Simulation summary

formula	system	method	remark	nearest-neighbour Si_ads–Ir_surf distance [Å]	nearest-neighbour H_ads–Ir_surf distance [Å]	length of the longest Si-H bond within the adsorbed species [Å]
SiH₃/Ir(111) with 1.9 acac nm⁻² preadsorbed	1.61 nm² cell, acac: acetylacetonate	rev-vdW-DF2	a bond is so stretched that an adsorbate may be little more than its pieces	2.33	1.61	1.51